Computed values

- LiCuPO4 in P-1, N substituting for O (site 3 of 8), 1 in 16: PBE lattice constant a 5.788 Å, lattice constant b 6.077 Å, lattice constant c 9.384 Å, mean distance from the doped site to its nearest neighbour 1.669 Å, change in volume per atom 0.481 %
- MnSe2O6 in P21/c, Sb substituting for Se, 25% Sb: r2SCAN lattice constant a 5.128 Å, lattice constant b 6.663 Å, lattice constant c 8.944 Å, mean distance from the doped site to its 3 nearest neighbours 1.934 Å, change in volume per atom 0.761 %